First-principles data

bare rutile SnO2(110), ordered monolayer of the thiol C4H10S (R-SH → RS* + H*, R = butyl, H* on a surface anion), 2.33 molecules per nm², 1 per cell by r²SCAN+rVV10 on rev-vdW-DF2 geometries (remark: not checked against measurements; sensitive to the slab's thickness) -> average reaction energy per adsorbate (uncoated surface and gas as reference, negative = favourable) -2.54 eV
the aqueous cleavage of the Hf-O bond of Hf(OH)3-OSi(OH)3 (a cluster model of a silicate of Hf) by acid hydrolysis with H3O⁺, 3 further explicit waters, etchant at 1 mol/L, hydrolysis by ωB97M-V/SMD//B3LYP-D4 (remark: this method missed its lab check; the metal has fewer neighbors than in many solids, so may react far more easily than its film; the metal may hold too few waters; ωB97M-V's barriers on metals are below measured ones; forms with a further bridge, which can be much lower, were left out) -> ΔE‡_elec(gas) contribution to ΔG‡ (25 °C) 92.5 kJ/mol, continuum solvation contribution to the Gibbs energy of activation at 25 °C -27.9 kJ/mol, zero-point component ΔE$_{ZPE}$ of the Gibbs activation energy at 25 °C -1.6 kJ/mol, finite-temperature enthalpy correction to the Gibbs free energy barrier (without ZPVE) at 25 °C -3.9 kJ/mol, entropy term (-TΔS) of the free energy barrier at 25 °C 7.3 kJ/mol
4H-SiC, C$_{\mathrm{Si}}$-O$_{\mathrm{C}}$ pair, 4H polytype, charge +2, on the Si site with 4 C at 1.88 to 1.89 Å and the C site with 4 Si at 1.88 to 1.90 Å, atom: C with 3 C at 1.52 to 1.53 Å, part of the defect by r²SCAN ΔSCF (remark: such values missed their lab check) -> initial-state component of the C 1s XPS chemical shift, referenced to the mean of all carbon sites in the defect-free crystal 4.63 eV
gaseous ZnBrI, name: bromoiodozinc by binary-encounter-Bethe (BEB) theory on Hartree-Fock orbitals with an ωB97M-V threshold (remark: not checked against measurements) -> electron-impact ionization rate constant (Maxwellian EEDF, T$_e$ = 2 eV) 5e-16 m³/s, electron-impact ionization rate constant (Maxwellian EEDF, T$_e$ = 3 eV) 3.9e-15 m³/s, electron-impact ionization rate constant (Maxwellian EEDF, T$_e$ = 5 eV) 2.3e-14 m³/s, electron-impact ionization rate constant (Maxwellian EEDF, T$_e$ = 10 eV) 1e-13 m³/s